Calculations on BaSr<sub>2</sub>Np<sub>3</sub>N<sub>8</sub> (space group R3m, no. 160) with HSE06 yield a calculated bandgap energy of 1.9 eV. Calculations on MgCr<sub>3</sub>(SO<sub>4</sub>)<sub>6</sub> (space group R3, no. 146) with HSE06 yield a calculated bandgap energy of 1.4 eV. Calculations on NaVH3BP2O10 (space group C2/c) with r2SCAN+U yield a calculated bandgap energy of 1.8 eV. Calculations on Sr<sub>2</sub>(OH)<sub>2</sub>IBr (space group Cm, no. 8) with r2SCAN yield a calculated bandgap energy of 4.6 eV. With HSE06, we obtain for Li6NI3 (space group I4/m) a calculated bandgap energy of 3.6 eV. With r2SCAN+rVV10, we obtain for K<sub>2</sub>InGa<sub>3</sub>I<sub>6</sub> (space group C2/m, no. 12) a calculated bandgap energy of 2.1 eV. With r2SCAN, we obtain for Ti4Ni2O (space group Fd-3m) a calculated bandgap energy of 0.0 eV. Calculations on K2Ta2O3F6 (space group Pnma) with HSE06 yield a calculated bandgap energy of 5.6 eV. With HSE06, we obtain for TiPdAu<sub>6</sub> (space group C2/m, no. 12) a calculated bandgap energy of 0.0 eV. With r2SCAN+rVV10, we obtain for LaYSbTe (space group R3m, no. 160) a calculated bandgap energy of 0.0 eV. With r2SCAN, we obtain for LaRh<sub>4</sub>Bi (space group F-43m, no. 216) a calculated bandgap energy of 0.0 eV. With r2SCAN, we obtain for Mg<sub>3</sub>Pt<sub>2</sub> (space group Immm, no. 71) a calculated bandgap energy of 0.0 eV. Calculations on Sc<sub>2</sub>PdGe<sub>2</sub> (space group C2/m, no. 12) with r2SCAN yield a calculated bandgap energy of 0.0 eV. Calculations on Sb2P4O13 (space group C2/c) with HSE06 yield a calculated bandgap energy of 6.0 eV. Calculations on ScTi<sub>4</sub>Pt<sub>5</sub> (space group P4/mmm, no. 123) with r2SCAN yield a calculated bandgap energy of 0.0 eV. Calculations on Cs2CeSe2I2 (space group I4/mmm) with r2SCAN+rVV10 yield a calculated bandgap energy of 0.3 eV. Calculations on Cu<sub>4</sub>PtO<sub>5</sub> (space group P2/m, no. 10) with HSE06 yield a calculated bandgap energy of 2.0 eV. With HSE06, we obtain for Na<sub>4</sub>TcO<sub>5</sub> (space group P-1, no. 2) a calculated bandgap energy of 1.9 eV. Calculations on Li3As (space group P63/mmc) with HSE06 yield a calculated bandgap energy of 1.2 eV. With r2SCAN+rVV10, we obtain for Sr6RhPt (space group Amm2) a calculated bandgap energy of 0.0 eV. Calculations on GaOF (space group Fddd, no. 70) with r2SCAN yield a calculated bandgap energy of 3.2 eV. Calculations on FrLiWO4 (space group I-4) with HSE06 yield a calculated bandgap energy of 5.9 eV. Calculations on K<sub>2</sub>U<sub>2</sub>MoO<sub>10</sub> (space group P2<sub>1</sub>/c, no. 14) with HSE06 yield a calculated bandgap energy of 3.7 eV. Calculations on Pd<sub>3</sub>TlH (space group Pm-3m, no. 221) with HSE06 yield a calculated bandgap energy of 0.0 eV.